DFT-r2SCAN run on Ba3Zn2In2 (space group C2/m) finished: quadrupole coupling size (In) = 249 MHz, highest NQR line (In) = 40.4 MHz